Compound  Case  Theory  Remark  Saddle-point energy with respect to the gaseous reactant [eV]
surface reaction BH3_ads → BH2_ads + H_ads on Mo(110) with 1.7 × 10¹⁴ cm⁻² of preadsorbed (CH3)3CN  1.75 nm² cell  rev-vdW-DF2  this method missed its lab check on clean surfaces' barriers; any barrier to entering the layer is left out  -2.69
the reaction Ru(C6H6)(chd)* → Ru(cyclo[CH2CHCHCHCHCH])(C6H6)* + H* on Ru(0001) precovered with 5.0 O per nm²  1.59 nm² cell, chd: 1,3-cyclohexadiene  optB88-vdW//rev-vdW-DF2  the same calculation in rev-vdW-DF2 missed its lab check on clean surfaces' barriers; any barrier to entering the layer is left out  -0.28
reaction Rh(C2H4)2(Cp)* → Rh(C2H4)(Cp)* + C2H4* on Rh(111) precovered with 10.2 O per nm²  1.57 nm² cell  rev-vdW-DF2  this method missed its lab check on clean surfaces' barriers; any barrier to entering the layer is left out  -0.72